[DFT (PBE)] Ag, (110) surface plane, 13.2 Å slab: work function = 4.15 eV [experiment: work function 4.5 eV (single crystal, (110) face)]
[MACE-MPA-0 (machine-learned potential)] intermetallic Re2Cr in P-3m1, (0001) surface plane, 6.6 Å slab: E_surf = 2.21 J/m^2
[MACE-MPA-0 (machine-learned potential)] ordered InSb0.75As0.25 in P-43m, neutral interstitial As, vs. pure elements, 32 atoms/cell: E_form = 1.43 eV
[DFT-LDA] TiO2(B) in C2/m, (100) surface, 17.6 Å film: EA = 5.19 eV [experiment: TiO2 (phase not stated): electron affinity 3.9 eV]
[r2SCAN meta-GGA] rock-salt YAs in Fm-3m, (001) surface, 8.7 Å film (remark: doubtful): D(E) averaged from about 0.2 eV below to about 0.2 eV above E_F = 0.037 states/eV per atom
[DFT (PBEsol)] B2 AlNi in Pm-3m: D(E) averaged from about 0.2 eV below to about 0.2 eV above E_F = 0.410 states/eV per atom, Fermi-surface average of v_F = 7.079 10⁵ m/s
[DFT (PBEsol)] Co3Au in Pm-3m: single-crystal elastic constant C12 = 165.0 GPa, single-crystal elastic constant C44 = 138.3 GPa, maximum site-projected spin moment = 1.683 Bohr magnetons, Poisson's ratio (Voigt–Reuss–Hill average) = 0.285, longitudinal wave speed c_L in a polycrystal = 5.268 km/s, transverse acoustic velocity v_T in polycrystalline form = 2.887 km/s
[DFT (PBEsol)] cuprite (Cu2O): calculated energy band gap = 0.60 eV [experiment: band gap 2.17 eV (300 K, direct)]
[DFT (PBEsol)] cadmium gallium tin oxide (CdGa2SnO6) in P-3m1, neutral vacant O site (next to 3 Sn), cell size N_atoms = 30: average outward breathing displacement of the defect's nearest neighbours = 0.133 Å, largest host-atom relaxation distance = 0.656 Å
[HSE03] epsilon-FeSi, Co on the Fe site, 25% Co doping (remark: doubtful: the moment doesn't fit the electron count, so bands are partly filled on this k-mesh): calculated energy of the lowest unoccupied state relative to the highest occupied state = 0.000 eV, net spin magnetization integrated over the cell = 4.727 Bohr magnetons, maximum site-projected spin moment = 1.731 Bohr magnetons
[MACE-MPA-0 (machine-learned potential)] ordered Ge0.5Si4.5C2 in Cm, neutral C antisite on the Si site (site 9 of 9), vs. pure elements, 42 atoms/cell (remark: doubtful: it relaxed to a cell whose proportions differ from the given one's by over 8%): E_form = 0.79 eV
[DFT (PBEsol)] ordered Mg0.5Cd0.5In2O4 in F-43m, H on the O site (next to 1 Cd and 3 In), 6.25% H doping: unit-cell parameter a = 9.117 Å, average distance from the impurity site to the 4 nearest atoms = 2.247 Å, ΔV_atom/V_atom = 0.923 %
[DFT (PBE)] manganese telluride (MnTe2) in Fd-3m, (001) surface plane, 5.5 Å slab: spin polarization around the Fermi energy = 73.55 %, maximum site-projected spin moment = 3.246 Bohr magnetons
[DFT (PBEsol)] tantalum ruthenium antimonide (TaRuSb) in F-43m, Mn on the Ru site, 1 out of 8: unit-cell parameter a = 6.102 Å, average distance from the impurity site to the 8 nearest atoms = 2.584 Å, ΔV_atom/V_atom = -1.036 %
[DFT (PBEsol)] lithium silver cobalt oxide (LiAgCo2O4) in C2/m, (010) surface plane, 4.3 Å slab: E_surf = 1.47 J/m^2
[PBEsol+D3(BJ)] orthorhombic tridymite (SiO2) in C2221, (110) surface plane, 4.4 Å slab: EA = 2.83 eV [experiment: SiO2 (amorphous): electron affinity 0.9 eV (300 K, approximate)]